First-principles data

At the r2SCAN+rVV10 level, the (01-1) surface of BiTe2Br4 in P-1 (ending in 2 Br over TeBr2) shows an isotropic surface stress f (tensile positive) of 0.2 N/m.

At the r2SCAN+rVV10 level, the (100) facet of RbGdTe4 in P4/nbm (2 Te termination above RbGd) shows an isotropic surface stress f (tensile positive) of 0.7 N/m.